{"formula": "Al4Ca", "sg": "I4/mmm", "case": "randomly placed Al atoms on Ca sites, 6.0 per 100 lattice sites, or 30% of the Ca sites", "xc": "DFT (PBEsol)", "remark": "the lattice partly rebuilt itself on relaxing; a cell changed shape, which a film might not allow", "typical Ca–Ca nearest-neighbor distance [Å]": 4.04, "typical nearest-neighbor distance from Ca to Al [Å]": 3.16, "typical Al–Al nearest-neighbor distance [Å]": 2.61}
{"formula": "Na/Ga co-substituted ZnO in the layered hexagonal phase, kept flat, with cation-site fractions of 25% and 25%, respectively", "case": "zero stress, one Zn24Na12Ga12O48 special quasirandom structure (SQS)", "xc": "DFT (r2SCAN)", "remark": "not checked against measurements", "total energy relative to the wurtzite structure [meV per formula unit]": 54.5}